First-principles data

| Crystal | Symmetry | Case | Method | Remark | Result |
|---|---|---|---|---|---|
| HfMoN2(010) | #62 | 7.5 Å slab | DFT-PBEsol | - | density of electronic states g(E) within roughly 0.2 eV on either side of the Fermi level 0.425 states/eV per atom |
| Ti2Cr2C3 | C2/m | (110) surface, 11.3 Å film | DFT-HSE06 | - | density of electronic states g(E) within roughly 0.2 eV on either side of the Fermi level 0.353 states/eV per atom |
| Mg3PtRu2Sn3(10-10) | #189 | 12.9 Å slab | r2SCAN+SOC | doubtful | density of electronic states g(E) within roughly 0.2 eV on either side of the Fermi level 0.509 states/eV per atom |
| BiC2Sc4Zn(11-20) | #187 | 6.7 Å slab | DFT-PBEsol | - | density of electronic states g(E) within roughly 0.2 eV on either side of the Fermi level 0.458 states/eV per atom |
| Mo6Nb(0001) | #166 | 12.7 Å slab | DFT-r2SCAN | - | density of electronic states g(E) within roughly 0.2 eV on either side of the Fermi level 0.886 states/eV per atom |
| MnRh2Al3 | P4/mmm | (110) surface, 8.3 Å film | HSEsol | - | density of electronic states g(E) within roughly 0.2 eV on either side of the Fermi level 0.321 states/eV per atom; spin polarization near the Fermi level -12.00 %; maximum spin magnetic moment on a single atom 3.835 μ_B |
| SmCu2Sn2 | P4/nmm | (100) surface, 4.4 Å film | DFT-r2SCAN | - | density of electronic states g(E) within roughly 0.2 eV on either side of the Fermi level 1.042 states/eV per atom; spin polarization near the Fermi level 30.99 %; maximum spin magnetic moment on a single atom 5.408 μ_B |
| NTiZr(001) | #12 | 9.9 Å slab | DFT-r2SCAN | - | density of electronic states g(E) within roughly 0.2 eV on either side of the Fermi level 0.864 states/eV per atom |
| Ti2Nb3N5 | C2/m | (010) surface, 8.6 Å film | DFT-PBEsol | - | density of electronic states g(E) within roughly 0.2 eV on either side of the Fermi level 0.448 states/eV per atom |
| Ag8In3 | C2/m | (100) surface, 13.5 Å film | r2SCAN+D3(BJ)-ATM+SOC | - | density of electronic states g(E) within roughly 0.2 eV on either side of the Fermi level 0.322 states/eV per atom |
| Ag2AsBaBi | #129 | - | TM | doubtful | density of electronic states g(E) within roughly 0.2 eV on either side of the Fermi level 0.316 states/eV per atom |
| AuCu2 | I41/amd | (001) surface, 23.0 Å film | r2SCAN+rVV10+SOC | - | density of electronic states g(E) within roughly 0.2 eV on either side of the Fermi level 0.298 states/eV per atom |